Computed values

According to PBEsol+SOC, PdFe8 (space group I4/mmm) has an electronic density of states near the Fermi level (within about 0.2 eV) of 0.725 states/eV per atom, a maximum spin magnetic moment on a single atom of 2.646 μB and a largest magnitude of the atomic orbital moment μ_L of 0.054 μB.
At the PBEsol level, YHfN2 (space group R-3m) shows an electronic density of states near the Fermi level (within about 0.2 eV) of 0.217 states/eV per atom, an average electron speed at the Fermi level of 8.965 10⁵ m/s, a G_Hill of 164.6 GPa, an E_Hill of 397.1 GPa, a single-crystal elastic constant C11 of 434.2 GPa and a single-crystal elastic constant C12 of 108.8 GPa.
According to vdW-DF3-opt2, monoclinic ZrWSe2Te2 (space group P2/m, #10) has an electronic density of states near the Fermi level (within about 0.2 eV) of 0.580 states/eV per atom.
At the LDA level, Ti2Al2CN (space group Imm2) shows an electronic density of states near the Fermi level (within about 0.2 eV) of 0.481 states/eV per atom.
According to r2SCAN+SOC, rhombohedral Sr-Mg-Zn compound SrMgZn2 (space group R-3m, #166) has an electronic density of states near the Fermi level (within about 0.2 eV) of 0.515 states/eV per atom and an average electron speed at the Fermi level of 5.849 10⁵ m/s.
At the r2SCAN+rVV10 level, cubic Mg-Hf-Pd compound MgHfPd2 (space group Fm-3m, #225) shows an electronic density of states near the Fermi level (within about 0.2 eV) of 0.534 states/eV per atom and an average electron speed at the Fermi level of 6.532 10⁵ m/s.
At the r2SCAN+D3(BJ) level, rhombohedral Zr-Pt-Al compound Zr2Pt3Al (space group R-3m, #166) shows an electronic density of states near the Fermi level (within about 0.2 eV) of 0.995 states/eV per atom.
According to BEEF-vdW, orthorhombic Ru-Rh compound RuRh3 (space group Cmmm, #65) has an electronic density of states near the Fermi level (within about 0.2 eV) of 1.341 states/eV per atom and an average electron speed at the Fermi level of 4.541 10⁵ m/s.
According to PBEsol, hexagonal Zr3Cu4Ge2 (zirconium copper germanide) (space group P-62m, #189) has an electronic density of states near the Fermi level (within about 0.2 eV) of 0.363 states/eV per atom.
At the HSE06 level, orthorhombic Sr-Au-Zn compound SrAuZn (space group Imma, #74) shows an electronic density of states near the Fermi level (within about 0.2 eV) of 0.496 states/eV per atom.
According to vdW-DF3-opt1, YScCu2Ga2 (space group P-3m1) (at 6 GPa) has an electronic density of states near the Fermi level (within about 0.2 eV) of 0.494 states/eV per atom.
At the WC level, rhombohedral Sr-In compound SrIn3 (space group R-3m, #166) shows an electronic density of states near the Fermi level (within about 0.2 eV) of 0.382 states/eV per atom and an average electron speed at the Fermi level of 7.343 10⁵ m/s.